formula	system	method	remark	V_2 − V_1 (mean electrostatic potential at each layer's atoms, layers numbered from the bottom) [mV]	V_3 − V_2 (mean electrostatic potential at each layer's atoms, layers numbered from the bottom) [mV]	V_4 − V_3 (mean electrostatic potential at each layer's atoms, layers numbered from the bottom) [mV]	V_5 − V_4 (mean electrostatic potential at each layer's atoms, layers numbered from the bottom) [mV]
a 5-layer stack of WSe2 in AbA CaC BcB AbA BaB stacking	sites lettered from the bottom, anions in capitals	optB86b-vdW	not checked against measurements	58.6	50.9	50.0	-8.3
a 5-layer stack of BN in Ab Bc Ca Ac Ca stacking	sites lettered from the bottom, anions in capitals	LDA	not checked against measurements	163.3	145.6	4.2	-16.8